Simulation summary

Task: estimate the rev-vdW-DF2 + harmonic transition-state theory result for inward diffusion of F at the stepped Mo(321) surface (1.8 F atoms/nm², from its most stable site up to 2.15 Å deep to that 2.15 to 4.3 Å deep) (remark: not checked against measurements; a host atom moved far off its site).
Answer: log10 of the rate coefficient in 1/s at 200 °C 3.4, log10 of the rate coefficient in 1/s at 300 °C 5.0 and log10 of the rate coefficient in 1/s at 400 °C 6.1

Task: estimate the ωB97M-V//PBE0-D3(BJ) result for the gas-phase reaction Nb(NtBu)(NEt2)3 → Nb(NtBu)H(NEt2)2 + EtN=CHMe (remark: not checked against measurements).
Answer: ΔH(298 K) of reaction 157.9 kJ/mol, Gibbs free energy of reaction at 298 K and 1 bar 99 kJ/mol, Gibbs free energy of reaction at 500 K and 1 bar 56 kJ/mol and Gibbs free energy of reaction at 700 K and 1 bar 13 kJ/mol

Q: What does DFT (r2SCAN) give for a Ga atom (bonded to 4 O; 2.24 Å from the defect) at an O vacancy (charge +2; the missing O was bonded to 1 In and 2 Ga; nearest metals Ga at 1.9 Å, Ga at 2.2 Å, In at 2.7 Å, Ga at 3.2 Å and Zn at 3.5 Å) in low-density amorphous structure of InGaZnO4 at 5.24 grams per cubic centimetre (remark: not checked against measurements; a learned potential made the glass; without the cell's charged background, about 0.2 eV higher per unit of positive charge; with the core hole its sign may differ)?
A: The initial-state chemical shift of the Ga 1s binding energy from its mean in the defect-free film is 0.40 eV and the initial-state contribution to the Ga 1s binding energy shift, referenced to the same atom with no defect present is 0.56 eV.

Task: estimate the r2SCAN + Landauer transport result for O impurity at the fcc Cu Σ9 (221)[1-10] symmetric tilt GB (interstitial solute, N/A = 1.3 nm⁻²) (remark: this method missed its lab check on pure metals' clean boundaries; may not be converged).
Answer: change in specific resistance relative to the clean grain boundary 0.12 fΩ m², ASR (area-specific resistance) 0.369 fΩ m², mean reflection coefficient for electrons 29.6 % and Landauer conductance per unit area 0.8022 ×10¹⁵ S/m²

Task: estimate the HSE06 on r2SCAN geometries result for an H atom (of a hydroxyl; nearest O at 0.990 and 1.57 Å; its O has In at 2.08 Å (which has 5 O), In at 2.20 Å (6 O), In at 2.58 Å (7 O)) at interstitial H (charge -1; as a hydroxyl; nearest metals In at 2.6 Å, In at 2.7 Å, In at 2.7 Å, In at 2.8 Å and In at 2.9 Å) in amorphous mixed oxide of indium, gallium and zinc in the atomic proportions 10:1:1 (remark: such values missed their lab check, which had only other elements; a learned potential made the glass; it may ionize in a larger cell; metals trap two of the electrons, and in HSE06 such forms are almost never as stable as charge +1).
Answer: nuclear quadrupole coupling constant C_Q of ²H 0.208 MHz and asymmetry parameter of the nuclear quadrupole interaction 0.01

Q: What does optB88-vdW//r2SCAN+rVV10 give for the reaction [C4H9S]* + HfCl4 → Cl* + [C4H9S]HfCl3 at a full inhibitor layer of butanethiol (bound by BuSH + OH* → C4H9S* + H2O; 3.1 per nm²) on amorphous Ta2O5 surface with an OH density of 4.7 nm⁻² (A = 1.27 nm² per cell) (remark: not checked against measurements; a lower path may exist; from a constrained structure, not a true saddle; one patch of a glass that a learned potential made; the products lie above the transition state; the slab has a lower form; the top may be a constrained point on the way into the layer)?
A: The transition-state energy relative to the separated reactants is -0.45 eV.

Q: What does DFT (r2SCAN) give for interstitial Cu in amorphous Na2Si2O5 (total charge 0, sample mean over the set of cells) (remark: a learned potential made the glass; charge or spin leaves the guest in some cells)?
A: The Cu Bader charge, initial configuration of migration is 0.25 e, the total magnetisation at the starting point of the migration path is 1 μB, the nearest-neighbor distance of Cu in the initial state of migration is 1.90 angstrom and the deformation energy of the glass, initial site of the hop is 0.85 eV.

Q: What does r2SCAN-D4/SMD//B3LYP-D4 give for Si–N bond cleavage by F⁻ in the silicon nitride cluster model Si(NH2)F2-N(SiH3)2 in aqueous solution (explicit solvation by 3 further H2O, 1 mol dm⁻³ etchant, by an associative mechanism) (remark: this method missed its lab check; the change with temperature is unreliable; probably overstates the barrier, as another protonated group would leave first; ωB97M-V's Si-N barriers are far below those from measured etch rates)?
A: The common logarithm of the transition-state theory (TST) rate per bond per second in 1 molar etchant at 80 °C is 3.5.